Simulation summary

compound; symmetry; functional; shear modulus μ [GPa]; elastic modulus (E) [GPa]
ErPd2In; Fm-3m; r2SCAN+rVV10; 41; 111
Zr2InC; R-3m; r²SCAN; 83; 203
Mg4CrS5 (magnesium chromium sulfide); Cc; r²SCAN; 56; 136
C10H8B2F2; P-1; r2SCAN+D4; 5; 13
CaHfNi2Sb2; I-42d; r²SCAN; 64; 157
Lu2ZrS5 (lutetium zirconium sulfide); C2/c; r2SCAN+rVV10; 32; 82
Ba6Gd2Te3O18; Immm; r²SCAN; 60; 154
Tl2CdSiTe4; I-42m; r2SCAN+rVV10; 13; 34
Chevrel-phase Mo3S4; -; r²SCAN; 29; 76
ZnBe5O6 (zinc beryllium oxide); P31m; r²SCAN; 131; 325
Pb3Cd2O8 (lead cadmium oxide); P4332; r²SCAN; 22; 60
Li2Cu4TiWTe8; I-4m2; r²SCAN; 11; 27
AsB4P3; I-42m; r²SCAN; 164; 368
LiAuSb (lithium gold antimonide); P63/mmc; PBEsol; 15; 41
beta-K2SO4-type Ba2O4Si; -; r²SCAN; 38; 98
CaBeF4 (calcium beryllium fluoride); I41/a; r²SCAN; 46; 118
ordered Cd0.5Zn0.5As2; Cc; r²SCAN; 28; 72
Ba3Lu2Mg2Zn3O11; F-43m; r²SCAN; 49; 128
ScTiPd3 intermetallic; I4mm; r²SCAN; 42; 115
ScZrTc4 intermetallic; F-43m; r²SCAN; 22; 62
OS3Zr2; P21/m; r2SCAN+rVV10; 29; 74
Ca3Fe2O7; P21; r²SCAN; 68; 176
HfTiTaMo intermetallic; F-43m; r²SCAN; 23; 66
CsCu2VO4 (cesium copper vanadium oxide); I-42d; r2SCAN+U; 7; 18